Cs₄La₇Th₅Ge₁₀Se₁₄ in No. 156 was studied in DFT (r2SCAN), where its heat of formation equals -1.49 eV per atom.